Calculated properties

DFT (LDA) gives NiSi2 (space group Fm-3m) a density of states within about 0.4 eV of the Fermi level of 0.282 states/eV per atom.
SCAN gives S substituting for B (site 2 of 2) in ScNbB4 (space group Pmmm) (1 in 16) a density of states within about 0.4 eV of the Fermi level of 0.252 states/eV per atom.
LAK gives a neutral Si monovacancy (next to 2 Ge, 3 Mo, 3 Si and 2 W) in W2MoGe2Si4 (space group Fmm2) (supercell size: 27 atoms) a density of states within about 0.4 eV of the Fermi level of 0.338 states/eV per atom.
DFT-PBEsol gives ThAl3 (space group P63/mmc) a density of states within about 0.4 eV of the Fermi level of 0.514 states/eV per atom.
DFT-r2SCAN predicts that a vanadium atom occupying a Zr lattice site (site 1 of 2) in HfNbZr2Ti2N6 (space group Pm) (1 of 4 replaced) has a density of states within about 0.4 eV of the Fermi level of 0.396 states/eV per atom, a spin polarisation near the Fermi level of 1.59 %, a net spin moment of the cell of 1.383 μB and a largest spin moment on one atom of 1.461 μB.
r2SCAN+D3(BJ) predicts that a neutral S monovacancy in lautite (CuAsS) (space group Pnma) (supercell size: 24 atoms) has a density of states within about 0.4 eV of the Fermi level of 0.074 states/eV per atom.
DFT-PBE gives Ni2P (space group P-62m) a density of states within about 0.4 eV of the Fermi level of 0.558 states/eV per atom.
DFT (LDA) gives a Zr atom occupying a Ti lattice site (site 3 of 3) in Ti3Ta5C4 (space group P3m1) (Zr doping level: 11.1%) a density of states within about 0.4 eV of the Fermi level of 0.627 states/eV per atom.
PW91 predicts that a neutral Hf monovacancy in Hf2TiN3 (space group I4/mmm) (supercell size: 30 atoms) has a density of states within about 0.4 eV of the Fermi level of 0.286 states/eV per atom.
rev-vdW-DF2 gives the neutral F interstitial in WZrSb2Cl2 (space group P-6m2) (supercell size: 24 atoms) a density of states within about 0.4 eV of the Fermi level of 0.459 states/eV per atom.
DFT-PBEsol predicts that Ta substituting for Ti in Ti2GaAl (space group Pmmm) (under +1% of biaxial strain in the (001) plane ({100} on the underlying tetragonal axes), 25% Ta) has a density of states within about 0.4 eV of the Fermi level of 0.705 states/eV per atom.
r2SCAN+rVV10 gives a Cl atom occupying a Se lattice site in WVS3Se (space group P3m1) (Cl doping level: 25%) a density of states within about 0.4 eV of the Fermi level of 0.306 states/eV per atom.